DFT results

crystal & case & functional & remark & core-level N 1s binding-energy shift (relative to N bonded to 3 C in gaseous IMe) [eV] \\
\hline
amorphous SiO2 with 4.1 Si-CH3 per nm² & N atom (bonded to 3 C; one of 2 alike) of intact adsorbed 1,3-dimethylimidazol-2-ylidene, coverage 0.69 per nm² & PBEsol ΔSCF on r2SCAN+rVV10 geometries & not checked against measurements; one small patch, and a learned potential made the glass & 0.62 \\